First-principles data

1. C49-titanium disilicide(001) surface, terminated by a half-occupied layer of TiSi2 over TiSi2: r2SCAN meta-GGA isotropic surface stress f (tensile positive) 2.1 N/m
2. Zn4Ta2O9(10-10) surface (space group P-3c1, trigonal), terminated by Zn2O2 over O: r2SCAN meta-GGA Δz of surface O (positive away from the slab center) 0.01 Å, Δz of surface Zn (positive away from the slab center) -0.26 Å